{"compound": "Nd2CuGe3", "space_group": "Fmmm", "system": "(111) surface", "method": "r2SCAN meta-GGA", "WF [eV]": 3.87}